DFT results

| Crystal | Space group | Method | Mean Nb-site bond distance (CN = 7) [Å] |
|---|---|---|---|
| NbTi3Si2Ge2 | Pm, monoclinic | r2SCAN | 2.675 |
| HfW2NbSi4 | Pm, monoclinic | r2SCAN | 2.700 |